Calculated properties

## O interstitial in a Ti$_{3}$AlC(001)/monoclinic HfO$_{2}$(001)/Ti$_{3}$AlC(001) stack, 2.1 Å from the electrode's outer plane at interface 2, 7.5×10¹³ per cm²
HSE06 results
remark: one site in one model; run without spin
number of Bader electrons that the electrode gains from the defect: -0.49
Bader charge of the O atom: -1.40 e

## interstitial Cl in a stack of amorphous SiO$_{2}$ sandwiched between Ru(0001) electrodes, with an excess of 1.1 O per nm², 1.9 Å from the electrode's outer plane at interface 1, 10.5×10¹³ per cm²
r2SCAN results
remark: one site in one model
number of Bader electrons that the electrode gains from the defect: -0.47
length of the Cl atom's shortest bond, to Ru: 2.47 Å
Bader charge of the Cl atom: -0.46 e

## interstitial F in a stack of amorphous HfO$_{2}$ sandwiched between W(110) electrodes, with an excess of 6.2 O per nm², 2.2 Å from the electrode's outer plane at interface 1, 8.8×10¹³ per cm²
r2SCAN results
remark: one site in one model
number of Bader electrons that the electrode gains from the defect: -0.51
length of the F atom's shortest bond, to Hf: 2.18 Å
Bader charge of the F atom: -0.78 e

## vacancy on an O site in an Mo(110)/a-Al$_{2}$O$_{3}$/Mo(110) stack enriched by 6.2 O atoms per square nanometre, 3.7 Å from the electrode's outer plane at interface 1, in the amorphous Al2O3, at a site bonded to 3 Al, 8.9×10¹³ per cm²
r2SCAN results
remark: one site in one model; unstable Bader basins
number of Bader electrons that the electrode gains from the defect: 0.00

## Cl_O substitutional defect in an Ru(0001)/amorphous HfO$_{2}$/Ru(0001) metal-insulator-metal stack, 1.9 Å from the electrode's outer plane at interface 1, at a site bonded to 3 Hf + 1 Ru, 10.5×10¹³ per cm²
r2SCAN results
remark: one site in one model; includes another atom's leaving its site
number of Bader electrons that the electrode gains from the defect: 0.42
length of the Cl atom's shortest bond, to Ru: 2.53 Å
Bader charge of the Cl atom: -0.63 e

## O vacancy in a stack of monoclinic HfO$_{2}$(010) sandwiched between Mo(110) electrodes, 1.6 Å from the electrode's outer plane at interface 1, at a site bonded to 2 Hf + 2 Mo, 9.4×10¹³ per cm²
HSE06 results
remark: one site in one model
number of Bader electrons that the electrode gains from the defect: 0.96

## F on O's site in a stack of monoclinic HfO$_{2}$(010) between TiN(001) electrodes, 4.4 Å from the electrode's outer plane at interface 1, in the monoclinic HfO2, at a site bonded to 3 Hf, 9.4×10¹³ per cm²
r2SCAN results
remark: one site in one model; includes another atom's leaving its site
number of Bader electrons that the electrode gains from the defect: 0.52
Bader charge of the F atom: -0.81 e
length of the F atom's shortest bond, to Hf: 2.18 Å

## O interstitial in a TaN(001)-electroded amorphous HfO$_{2}$ stack with 4.8 extra O atoms per nm² of area, 1.9 Å from the electrode's outer plane at interface 2, 8.0×10¹³ per cm²
HSE06 results
remark: one site in one model
number of Bader electrons that the electrode gains from the defect: -1.14
Bader charge of the O atom: -1.30 e

## V_O in a TiN(001)/a-ZrO$_{2}$/TiN(001) stack, 2.3 Å from the electrode's outer plane at interface 2, at a site bonded to 1 Ti + 3 Zr, 8.6×10¹³ per cm²
PBEsol results
remark: one site in one model; the defect moves or rebonds away from this site
number of Bader electrons that the electrode gains from the defect: 1.49

## Nb substituting for Si in a stack of amorphous SiO$_{2}$ sandwiched between Mo(110) electrodes, with 1.8 nm⁻² of excess O, 2.6 Å from the electrode's outer plane at interface 1, at a site bonded to 4 O, 8.9×10¹³ per cm²
PBEsol results
remark: one site in one model
number of Bader electrons that the electrode gains from the defect: -0.23
Bader charge of the Nb atom: 1.99 e

## N on the O site of o-Hf$_{0.5}$Zr$_{0.5}$O$_{2}$ sandwiched between TiN(111) electrodes having 5.6 more O per nm², 6.3 Å from the electrode's outer plane at interface 1, in the orthorhombic Hf0.5Zr0.5O2, at a site bonded to 2 Hf + 1 Zr, 6.3×10¹³ per cm²
r2SCAN results
remark: one site in one model; the defect moves or rebonds away from this site
number of Bader electrons that the electrode gains from the defect: -0.37
Bader charge of the N atom: -1.71 e
length of the N atom's shortest bond, to Zr: 2.08 Å

## O-vacancy defect in a sandwich of Pt(111), amorphous HfO$_{2}$ and Pt(111), 2.1 Å from the electrode's outer plane at interface 1, at a site bonded to 2 Hf + 1 Pt, 9.9×10¹³ per cm²
PBEsol results
remark: one site in one model
number of Bader electrons that the electrode gains from the defect: 0.86

## oxygen vacancy in TaN(001)/a-Al$_{2}$O$_{3}$/TaN(001) stack with 4.8 extra O atoms per nm², 2.0 Å from the electrode's outer plane at interface 2, at a site bonded to 1 Al + 1 Ta, 8.0×10¹³ per cm²
HSE06 results
remark: one site in one model; only metastable here
number of Bader electrons that the electrode gains from the defect: 0.70

## O interstitial in a TaN(001)-electroded amorphous SiO$_{2}$ stack with 4.0 extra O atoms per nm² of area, 2.0 Å from the electrode's outer plane at interface 1, 8.0×10¹³ per cm²
LAK results
remark: one site in one model
number of Bader electrons that the electrode gains from the defect: -1.02
Bader charge of the O atom: -1.44 e

## La substituting for Al in a stack of amorphous Al$_{2}$O$_{3}$ sandwiched between W(110) electrodes, with 6.2 nm⁻² of excess O, 2.9 Å from the electrode's outer plane at interface 1, at a site bonded to 4 O, 8.8×10¹³ per cm²
HSE06 results
remark: one site in one model
number of Bader electrons that the electrode gains from the defect: 0.25
Bader charge of the La atom: 2.15 e

## interstitial O in a stack of amorphous SiO2 between W(110) electrodes with 1.8 more O per nm², 1.2 Å from the electrode's outer plane at interface 1, 8.8×10¹³ per cm²
r2SCAN results
remark: one site in one model
number of Bader electrons that the electrode gains from the defect: -1.08
length of the O atom's shortest bond, to W: 1.99 Å
Bader charge of the O atom: -1.17 e